Simulation summary

We ran ωB97M-V/SMD//B3LYP-D4 on the second intermediate along the reaction coordinate for Si–N cleavage by HF2⁻ in water (SiBN modeled as a SiF3-NHBH2 cluster) (3 further explicit waters, etchant at 1 mol/L, associative path; at this point: adduct) and found that its Si-N Wiberg bond order (bond to the leaving group) is 0.40, its intrinsic atomic orbital charge on the central Si is 2.08 e and its intrinsic atomic orbital charge on the leaving N is -0.86 e. When Hf(NH3)F4* → HfF4* + NH3* on Hf/N-terminated HfN(100) is calculated with rev-vdW-DF2 (remark: this method puts whole depositions too far uphill), the reaction energy (each species adsorbed separately) is 0.13 eV. When [Ru(C2H8N2)2(H2O)2]2+ (solvent: water) (octahedral, singlet, ligand bound by 4 amine N; ligand, in any protonation state: ethylenediamine) is calculated with B3LYP-D4/C-PCM with no outer waters, the shortest bond length from Ru to the ligand's amine N is 2.096 Å, the longest bond length from Ru to the ligand's amine N is 2.146 Å and the bond length from Ru to water is 2.211 Å. When one impact of a neutral 50 eV Xe atom on fluorinated (-111) surface of monoclinic HfO2 with 18.3 fluorine atoms per square nanometer (incident along the normal, aimed at a point 0.1 Å from the highest Hf atom, on a line that passes 0.54 Å from F 1.8 Å above the top and 0.10 Å from Hf at the top, slab at 0 K, depths below the host's highest atom, negative above it) is calculated with r²SCAN molecular dynamics (remark: one trajectory, not a mean), the depth of the projectile (at 55.2 fs) is -1.57 Å, the depth of the projectile (at 63.6 fs) is -1.44 Å, the depth of the projectile (at 147.6 fs) is -2.15 Å, the depth of the projectile (at 189.5 fs) is -2.72 Å, the depth of the projectile (at 229.2 fs) is -3.32 Å and the depth of the projectile (at 305.4 fs) is -4.50 Å.